First-principles data

Compound	Functional	Remark	Valence band offset [eV]	Conduction band offset [eV]
AlSb/GaSb heterostructure with a cation-first interface and +1.45% strain in GaSb	HSE06 with PBE spin-orbit shift and PBE potential alignment	positive if it keeps its carrier in the second material	0.452	0.599
cation-first AlInP₂/Ga₃InAs₄ heterojunction with Si–Si pairs at −0.6% substrate strain	VASP (LAK)	positive if it keeps its carrier in the second material	1.15	0.0791
Al₃GaAs₄/GaAs heterostructure with a cation-first interface and +0% strain in GaAs	VASP (LAK)	positive if it keeps its carrier in the second material	0.441	0.00474
AlAs/In₂PAs heterostructure with a cation-first interface and +0.5% strain in In₂PAs	our DFT code (r²SCAN)	positive if it keeps its carrier in the second material	0.0675	0.666
In₄P₃As/Ga₃InAs₃Sb heterostructure with a cation-first interface and +0.5% strain in Ga₃InAs₃Sb	VASP (PBE)	positive if it keeps its carrier in the second material	0.483	0.301
Ga₂In₂As₃Sb/InAs heterostructure with a cation-first interface and −1.2% strain in InAs	our DFT code (r²SCAN)	positive if it keeps its carrier in the second material	-0.0816	0.0533
GaInPSb grown cation layer first on InAs strained by −1%, with P–Ga pairs incorporated	our DFT code (r²SCAN)	positive if it keeps its carrier in the second material	-0.313	0.295
SiGe₃/Si at +1.4% strain	our DFT code (LDA)	positive if it keeps its carrier in the second material	-0.451	0.235
Si5Ge3 on Ge at −1.2% strain	VASP (PBE)	positive if it keeps its carrier in the second material	0.397	-0.114
Al₃GaSb₄/GaSb heterostructure with a cation-first interface and +0% strain in GaSb	our DFT code (r²SCAN)	positive if it keeps its carrier in the second material	0.259	0.0471
AlAs on GaAs at +0.5% strain, cation first	our DFT code (r²SCAN)	positive if it keeps its carrier in the second material	0.466	0.414
AlSb/In₂PAs heterostructure with a cation-first interface and +0.9% strain in In₂PAs	HSE06 with PBE spin-orbit shift and PBE potential alignment	positive if it keeps its carrier in the second material	-0.425	1.05
GaP/Si₇Ge heterostructure with a cation-first interface and +1% strain in Si₇Ge	our DFT code (r²SCAN)	positive if it keeps its carrier in the second material	0.753	0.332
Ga2AsSb on GaIn3As4 at +0.6% strain, cation first	VASP (PBE)	positive if it keeps its carrier in the second material	-0.361	0.217
In₂PAs/AlGaSb₂ heterostructure with a cation-first interface and +0.25% strain in AlGaSb₂	VASP (LAK)	positive if it keeps its carrier in the second material	0.495	-0.491
AlSb/AlGa₃Sb₄ heterostructure with a cation-first interface and +0.9% strain in AlGa₃Sb₄	our DFT code (LDA)	positive if it keeps its carrier in the second material	0.319	0.771
AlAs on −1.5%-strained Ga₃InAs₃Sb (anion first, with Zn–S pairs)	VASP (LAK)	positive if it keeps its carrier in the second material	1.33	0.0310
layer of Ga₃InPAs₃ on −1%-strained InAs, starting with the anion plane	our DFT code (r²SCAN)	positive if it keeps its carrier in the second material	-0.0949	0.160
MgZnSeTe/Ga₂In₂PAs₃ heterostructure with a cation-first interface and +0% strain in Ga₂In₂PAs₃	our DFT code (PBE)	positive if it keeps its carrier in the second material	0.852	0.282
cation-first AlInAs₂/InAs heterojunction with Ge–Ge pairs at +0% substrate strain	our DFT code (PBE)	positive if it keeps its carrier in the second material	0.360	0.287
cation-first GaInP₂ on +1% strained Ge	VASP (LAK)	positive if it keeps its carrier in the second material	1.03	0.245
GaInAsSb/InAs heterostructure with a cation-first interface and +0.6% strain in InAs	our DFT code (r²SCAN)	positive if it keeps its carrier in the second material	-0.351	0.131
ZnTe/Ga₃InSb₄ heterostructure with a cation-first interface and −2.5% strain in Ga₃InSb₄	HSE06 with PBE spin-orbit shift and PBE potential alignment	positive if it keeps its carrier in the second material	1.14	0.626